DFT results

Si₃Ge(112) (P-4m2) [diamond structure (110)] covered by Mg₃Nb₆O₁₁(11-20) (P-3m1) by r²SCAN+rVV10 -> separation work 1.97 J/m², closest atomic contact across the interface 1.71 Å, interface dipole barrier -1.56 eV
SnTe(100) (Fm-3m) covered by Sr₂Ge(100) (Pnma) by r²SCAN+rVV10 -> separation work 0.974 J/m², closest atomic contact across the interface 2.79 Å, interface dipole barrier -2.12 eV